Crystal & Symmetry & System & Functional & Result \\
\hline
WMoSe2Te2 & P-6m2 & +1.2% biaxial strain in the (0001) plane & rev-vdW-DF2 & reciprocal of the direction-averaged inverse hole effective mass 0.615 mₑ; strain energy 3.557 meV/atom; mean in-plane normal stress in the tension-positive convention 2.109 GPa \\
ScGaO₃ & R32 & - & vdW-DF-cx & me* 0.43 mₑ \\